{"formula": "tetragonal Ru₅Co₃PtNi", "sg": "P4mm", "xc": "MACE-MPA-0 (machine-learned potential)", "bulk elastic modulus [GPa]": 268}
{"formula": "foordite tin niobate", "case": "(001) plane strained biaxially by +4.5%, remaining dimensions unchanged", "xc": "DFT (r2SCAN)", "avg. in-plane stress (+ = tension) [GPa]": 10.22}
{"formula": "tetragonal SrPtSn₃", "sg": "I4mm", "xc": "DFT-PBEsol", "bulk elastic modulus [GPa]": 65}
{"formula": "monoclinic NbW₂S₆", "sg": "Cm", "xc": "r²SCAN+D3(BJ)", "density [g cm⁻³]": 6.599, "mean nearest-neighbor separation [Å]": 2.410, "a [Å]": 12.24, "lattice parameter b [Å]": 3.231, "unit-cell parameter c [Å]": 9.613, "angle β between the conventional lattice vectors a and c [degrees]": 120.2}
{"formula": "rhombohedral Rb₂K₂ZnBi₂", "sg": "R3̄m", "xc": "optB88-vdW", "harmonic mean of the directional hole effective masses [mₑ]": 1.278}
{"formula": "MgHfNi4", "sg": "F-43m", "case": "-2.4% biaxial strain in the (001) plane", "xc": "PET-MAD-S 1.6 (machine-learned potential)", "total energy per atom referenced to zero strain [meV/atom]": 12.62, "avg. in-plane stress (+ = tension) [GPa]": -6.808}
{"formula": "tetragonal ordered Cd₀.₅Hg₀.₅Se", "sg": "P4/mmm", "xc": "DFT-PBEsol", "density of states within about 0.4 eV of the Fermi energy [states/eV per atom]": 0.397}
{"formula": "monoclinic Al₂B₄As₃PSb₂", "sg": "Cm", "case": "uniaxial strain ε = +3% along [010]", "xc": "hybrid DFT (HSE06)", "a [Å]": 19.22, "lattice parameter b [Å]": 3.778, "unit-cell parameter c [Å]": 6.310, "density [g cm⁻³]": 4.564, "mean nearest-neighbor separation [Å]": 2.170, "minimum first-shell coordination distance d_min of Sb [Å]": 2.247}